Formula	Space group	System	Theory	Remark	Result
Cu2HgGeSeS3	Cm	(110) facet, outermost layer half a plane of Hg, subsurface S, from the bulk band edges	r²SCAN	-	electron affinity 4.84 eV
CaCu2P2	I4/mmm	(101) facet, outermost layer half a plane of Ca, subsurface Cu	r²SCAN	-	tensile surface stress averaged over directions 0.6 N/m
barium pentatitanate (BaTi5O11)	P21/c	Ta on the Ti site (Ta_Ti), Wyckoff position 4e (0.48, 0.51, 0.73), at the chemical potential limit most favorable to the defect	r2SCAN with HSE06 band edges	further charges may be stable	formation energy with Fermi level in mid gap -1.40 eV
aluminum arsenide (AlAs)	-	complex formed by Te on the As site and a vacancy on the Al sublattice (Te_As–V_Al)	HSE06	v_Al can rearrange into a lower defect	binding energy (positive if they attract) (Te_As(+1) + v_Al(0) → Te_As–v_Al(+1)) 0.73 eV; binding energy (positive if they attract) (Te_As(+1) + v_Al(-1) → Te_As–v_Al(0)) 1.16 eV; binding energy (positive if they attract) (Te_As(+1) + v_Al(-2) → Te_As–v_Al(-1)) 1.47 eV; binding energy (positive if they attract) (Te_As(+1) + v_Al(-3) → Te_As–v_Al(-2)) 1.78 eV
zinc-blende ZnS	F-43m	antisite S on the Zn sublattice (S_Zn)	DD-RSH-CAM	-	transition level above valence band (+2/+1) 0.66 eV; transition level below conduction band (+2/+1) 3.42 eV; transition level above valence band (+1/0) 1.12 eV; transition level below conduction band (+1/0) 2.96 eV; transition level above valence band (0/-1) 2.54 eV; transition level below conduction band (0/-1) 1.55 eV
Ba2Nb2O7	Cmc21	(100) facet, outermost layer Ba2Nb2O7, subsurface Ba2Nb2O7, from the bulk band edges	r²SCAN	-	ionization potential 5.47 eV
L21 Pd2HfAl	-	neutral vacancy on the Hf sublattice (V_Hf), Hf-rich chemical potentials	r²SCAN	-	unrelaxed formation energy 2.56 eV; change of net moment 0.0 μB
Ag2BeSnSe4	I-4	interstitial H, in the growth that favours it most	r2SCAN+rVV10 with HSE06 band edges	further charges may be stable	formation energy with Fermi level at valence band top (charge +1) 0.74 eV; formation energy with Fermi level at valence band top (charge -1) 3.05 eV